DFT results

Formula	Symmetry	Case	Method	Result	measured
ice VIII (dihydrogen monoxide)	I41/amd	(001)-plane biaxial strain: +1%, cell clamped out of plane	PBE+D3(BJ)	low-frequency dielectric constant 4.6	unstrained H2O (ice, P63/mmc): static permittivity = 97.5 (253 K)
titanium	Im-3m	-	PBEsol	electronic density of states near the Fermi level (within about 0.2 eV) 2.156 states/eV per atom; mean Fermi speed 3.088 10⁵ m/s; energy relative to hcp 102.5 meV atom⁻¹	-